First-principles data

ordered Rb0.5Li0.5CuTe (space group P-3m1)
functional: DFT (PBE)
remark: without LO-TO splitting
ω_max(Γ): 264 cm-1

WS2, ultrathin sheet
functional: DFT (PBEsol)
average in-plane Young's modulus of the sheet: 148.6 N/m